Task: estimate the r2SCAN+rVV10 result for monoclinic AuRbBrCl2 [C2/m].
Answer: calculated Eg 0.66 eV

Q: What does hybrid DFT (HSE06) give for monoclinic Cu2Ge(PO4)2(OH)2·4H2O [P21/c]?
A: The calculated Eg is 4.65 eV.